## tetragonal Ir₃Ni (P4/mmm)
PET-OMat-S (machine-learned potential) results
lowest ω_opt(Γ) (< 0 if imaginary): 99.68 cm^-1